First-principles data

## fluorinated α-Al2O3(0001), θ(F) = 10.2 nm⁻², ligand transfer F* + SnCl4 → Cl* + SnFCl3, which hands Cl to a top Al atom (originally bonded to 2 O and 2 F), cell area 1.37 nm²
r2SCAN+rVV10 results
remark: the starting site has a lower form
length of the newly formed Cl-Al bond in the product: 2.06 Å